| Crystal | Space group | Case | Functional | Remark | Result |
|---|---|---|---|---|---|
| (0001)-oriented β-Si₃N₄ with a mixed surface termination of F (6.0 per nm²) and NH (6.0 per nm²) | - | reaction Si* + F* + HNMe2(g) → Si(NMe2)* + HF(g) at a top Si atom (originally bonded to 3 N and 1 F), cell area 1.50 nm² | HSE06-D3(BJ)//r2SCAN+rVV10 | not checked against measurements | reaction energy of the ligand uptake step 0.85 eV |
| dysprosium-doped wurtzite GaN (8.33% of cation sites) | - | zero stress, one Ga₄₄Dy₄N₄₈ special quasirandom structure (SQS) | r2SCAN+rVV10 | not checked against measurements | kt² 3.2 % |
| zinc-blende AlAs | F-43m | Sb on As's site, neutral, 1e20 defects/cm³ | HSE06 (partly with r2SCAN force constants) + T-matrix and Boltzmann transport | the same calculation in r2SCAN missed its lab check | phonon thermal conductivity degradation (T = 300 K) 48 %; 300 K thermal resistivity rise due to defects 9.3 m K/kW |
| the gas-phase reaction HfEtCl3 → HfEtCl2 + Cl | - | - | ωB97M(2)//PBE0-D3(BJ) | not checked against measurements | reaction enthalpy for bond cleavage at 298 K 526.1 kJ/mol |
| pristine TiN(100) | - | Al atom (bonded to 3 C, and to N of the surface) of intact adsorbed AlMe3, coverage = 0.86/nm2 | r2SCAN ΔSCF on r2SCAN+rVV10 geometries | its lab check passed, but had no case like this; its calibration, in a metal, may not carry over | binding energy of the Al 2p3/2 photoemission line (zero at the Fermi level, calibrated using one measured line) 73.46 eV |
| the aqueous cleavage of the Si-F bond of Si(OSiH3)3-F (a cluster model of fluorinated SiO2) by NH3 | - | 3 further explicit waters, etchant at 1 mol/L, associative path | ωB97M-V/SMD//B3LYP-D4 | this method missed its lab check | complexation free energy at 25 °C (reactant complex minus separated reactants) 34.2 kJ/mol; G(TS1) − G(separated reactants) for Si–N formation at 25 °C 55.0 kJ/mol; free energy ΔG of the reaction intermediate referenced to infinitely separated reactants (adduct, 25 °C) 27.9 kJ/mol; G(TS2) − G(separated reactants) for the Si–F bond-breaking step at 25 °C 88.9 kJ/mol; product-complex free energy at 25 °C, referenced to the free reactants 66.4 kJ/mol |
| free-standing (111) slab of polar orthorhombic (Pca21) HfO₂ with 3 cation layers | - | [001] polar axis, 1×2 in-plane supercell, 1 extra O²⁻ on the positive surface and 1 missing from the negative surface per 90 Å² | r2SCAN+rVV10 | not checked against measurements | mean M–(μ_2-O) bond distance on the face with positive bound charge 2.04 angstrom; mean QTAIM charge of O with 2 nearest-neighbour cations at the polarisation's positive face -1.28 e; mean M–(μ_3-O) bond distance on the face with positive bound charge 2.15 angstrom; mean QTAIM charge of O with 3 nearest-neighbour cations at the polarisation's positive face -1.32 e; mean M–(μ_4-O) bond distance on the face with positive bound charge 2.19 angstrom; mean QTAIM charge of O with 4 nearest-neighbour cations at the polarisation's positive face -1.34 e |
| scission of ScCl* into Sc* and Cl* on an Al₃Sc(111) surface exposing both Al and Sc | - | - | rev-vdW-DF2 | the saddle has no imaginary mode on a rigid slab | breaking Sc-Cl bond distance at the TS 4.44 angstrom; net Bader charge of the adsorbate at the transition state 0.07 e; ΔE_ZPE‡ for the forward reaction -0.01 eV |